At the PBEsol level, tetragonal BaNi2As2 (+2% uniaxial deformation along [001]) (remark: doubtful: it includes the strain energy of another functional's geometry) shows an energy difference ΔE with respect to the unstrained lattice of 2.057 meV atom⁻¹.